InCo2Sm6 in Immm; r2SCAN; PDOS(EF) of samarium 5d orbitals per eV per atom of Sm 0.67; PDOS(EF) of cobalt 3d orbitals per eV per atom of Co 0.45; PDOS(EF) of indium 5s orbitals per eV per atom of In 0.040; PDOS(EF) of indium 5p orbitals per eV per atom of In 0.36